TlF-I, 2D sheet, 4 layers; DFT-PBE; computed smallest direct gap: 2.995 eV
C54 TiSi$_2$; DFT-PBE (remark: doubtful: it includes the strain energy of another functional's geometry); formation energy: -0.55 eV per atom; vs experiment: formation enthalpy = -42.9 kcal/mol (298 K)
CuBa$_2$HgO$_4$ (P4/mmm); DFT-PBEsol; density of states within about 0.4 eV of the Fermi level: 0.091 states/eV per atom
ordered TiGa$_{0.5}$Al$_{0.5}$ (Cmmm), under +0.75% of biaxial strain in the (100) plane ({100} on the underlying tetragonal axes); DFT-PBE; density of states within about 0.4 eV of the Fermi level: 0.804 states/eV per atom